First-principles data

Task: estimate the ωB97X-D3(BJ) result for gaseous GaH(NH2)⁻ (singlet, anion of: amidohydridogallium).
Answer: zero-point energy 0.780 eV, lowest normal-mode frequency (harmonic) 155 cm⁻¹ and highest vibrational frequency in the harmonic approximation 3664 cm⁻¹

Task: estimate the ωB97X-D3(BJ) result for gaseous TaF4(OiPr)⁻ (doublet, anion of: tetrafluoro(isopropoxo)tantalum).
Answer: zero-point energy 2.879 eV

Task: estimate the ωB97X-D3(BJ) result for gaseous Rh(SiH3)(CO)2⁺ (doublet, cation of: dicarbonyl(silyl)rhodium).
Answer: zero-point energy 1.133 eV

Task: estimate the ωB97X-D3(BJ) result for gaseous Ti(NH2)(NMe2) (name: amido(dimethylamido)titanium) (remark: a structure keeps a stray imaginary mode).
Answer: zero-point energy 2.852 eV

Task: estimate the ωB97X-D3(BJ) result for gaseous Si(NC4H8)⁻ (triplet, anion of: (pyrrolidino)silicon) (remark: a ground state's spin is unsure).
Answer: zero-point energy 3.227 eV

Task: estimate the ωB97X-D3(BJ) result for gaseous W(OMe)2 (name: dimethoxotungsten) (remark: a ground state's spin is unsure).
Answer: zero-point energy 2.297 eV

Q: What does ωB97X-D3(BJ) give for gaseous YCl3(PH3)⁻ (doublet, anion of: trichloro(phosphine)yttrium)?
A: The zero-point energy is 0.791 eV, the lowest normal-mode frequency (harmonic) is 34 cm⁻¹ and the highest vibrational frequency in the harmonic approximation is 2496 cm⁻¹.

Task: estimate the ωB97X-D3(BJ) result for gaseous WOF4(NHMe2) (name: (dimethylamine)tetrafluorooxotungsten).
Answer: zero-point energy 2.989 eV

Q: What does ωB97X-D3(BJ) give for gaseous Sn(vinyl)⁻ (triplet, anion of: vinyltin)?
A: The zero-point energy is 1.089 eV, the lowest normal-mode frequency (harmonic) is 215 cm⁻¹ and the highest vibrational frequency in the harmonic approximation is 3143 cm⁻¹.

Q: What does ωB97X-D3(BJ) give for gaseous PO2Cl (name: chlorodioxophosphorus)?
A: The zero-point energy is 0.275 eV.

Task: estimate the ωB97X-D3(BJ) result for gaseous Se2 (name: diselenium).
Answer: zero-point energy 0.027 eV and harmonic vibrational wavenumber 432 cm⁻¹

Q: What does ωB97X-D3(BJ) give for gaseous Rh(EtCp)(cod)⁻ (doublet, anion of: (1,5-cyclooctadiene)(ethylcyclopentadienyl)rhodium) (remark: the ion is at best metastable)?
A: The zero-point energy is 8.700 eV.

Task: estimate the ωB97X-D3(BJ) result for gaseous RhCl2(NH2)⁺ (doublet, cation of: amidodichlororhodium).
Answer: zero-point energy 0.789 eV, lowest normal-mode frequency (harmonic) 75 cm⁻¹ and highest vibrational frequency in the harmonic approximation 3585 cm⁻¹

Task: estimate the ωB97X-D3(BJ) result for gaseous PbI4 (name: lead tetraiodide).
Answer: zero-point energy 0.064 eV, lowest normal-mode frequency (harmonic) 39 cm⁻¹ and highest vibrational frequency in the harmonic approximation 209 cm⁻¹

Q: What does ωB97X-D3(BJ) give for gaseous Ir(SiH3)(CO)2⁺ (doublet, cation of: dicarbonyl(silyl)iridium)?
A: The zero-point energy is 1.154 eV.

Q: What does ωB97X-D3(BJ) give for gaseous HfCl2Br⁺ (singlet, cation of: bromodichlorohafnium)?
A: The zero-point energy is 0.091 eV.